| Compound | System | Functional | Remark | Result |
|---|---|---|---|---|
| OH-terminated α-cristobalite SiO2(101), 4.9 single SiOH/nm² | reaction O-Mo(NtBu)2(NMe2)* + H → O-Mo(NtBu)2* + HNMe2 (ligand's removal by a hydrogen atom; following O-H* + Mo(NtBu)2(NMe2)2 → O-Mo(NtBu)2(NMe2)* + HNMe2; the grafted Mo is bonded to one O of the surface), 1.63 nm² cell | RPBE//r²SCAN+rVV10 | not checked against measurements | reaction energy (from the separated reactants to the separated products) -1.18 eV; reaction energy (from the separated reactants to the adsorbed products, before desorption) -1.65 eV; desorption energy of the gaseous product 0.47 eV |
| PSG with a 1:8 P:Si atomic ratio (modeled as Si32P4O74) | reaction P-O + HCl → P-Cl + H-O of one molecule with one P-O bond, lowest found in a search over such bonds | PBE0-D3(BJ) on r²SCAN+rVV10 geometries | the same calculation in r2SCAN+rVV10 missed its lab check on reaction energies; the glass is a bond-switching model | reaction energy (from the free gas and the empty glass, negative if favourable) -0.19 eV |
| reaction RuO(cod)* → Ru(cod)* + O* on Ru(0001) | cod: 1,5-cyclooctadiene | optB88-vdW//rev-vdW-DF2 | this method puts whole depositions too far uphill | reaction energy (each species adsorbed separately) -0.10 eV |
| reaction Ta((CH3)3CN)(N(CH3)2)* → Ta((CH3)3CN)* + N(CH3)2* on N-terminated ε-TaN(10-11) | - | r²SCAN+rVV10//rev-vdW-DF2 | this method puts whole depositions too far uphill | reaction energy (each species adsorbed separately) 0.40 eV |